crystal	case	theory	remark	infrared intensity (per cell, summed over both in-plane directions) [km/mol]
Q³ α-cristobalite SiO2(101) surface (4.9 SiOH nm⁻²)	band of the Mg-O stretch of OH2 bonded to Mg (one mode per cell) at the reacting site before the step Mg-O-H* + HfCl4 → Mg-O-HfCl3* + HCl (earlier: MgCp2 binds at O-H and loses Cp as CpH, then H2O replaces the grafted group's Cp with OH, releasing CpH), lateral cell size 1.6 nm²	DFT (PBEsol)	not checked against measurements; other bonds also changed, which the equation doesn't show; less sure, as it couples to atoms that were held; rough, from few k-points	2.1